HSE predicts that Na2LiTaS4 in P-42m has a calculated E_g (direct) of 4.32 eV, a calculated energy gap including spin-orbit interaction of 4.15 eV and a calculated lowest direct energy gap with spin–orbit effects of 4.30 eV.
r2SCAN+rVV10 gives SrTeS3 in Pna21 a bandgap pressure coefficient α_P of -184 meV/GPa, a calculated band gap volume deformation potential of 5.81 eV, a calculated direct-gap volume deformation potential a_V of 5.81 eV and a bulk modulus (K) of 31.7 GPa.